Computed values

the atomic O adsorbate on the W(110) slab (1.8 oxygen atoms per square nanometre, energetically most favourable site) was studied in rev-vdW-DF2, where its largest displacement of a host atom equals 0.10 Å and its strain energy of the host lattice equals 0.13 eV.